| crystal | space group | system | method | remark | result |
|---|---|---|---|---|---|
| monoclinic Ag₂PdP₂O₇(201̄) slab | C2/c | outermost layer a half-occupied layer of PdO₂, subsurface O | DFT-r2SCAN | - | E − E_VBM of occupied surface states 0.16 eV; mean tensile surface stress (τ11 + τ22)/2 0.5 N/m |
| D019 WCo3 | P63/mmc | dilute Te solute | DFT-r2SCAN | it replaces W | ΔH_soln (at solute saturation) 1.95 eV; volume change of the host lattice 4.0 Å³ per solute atom |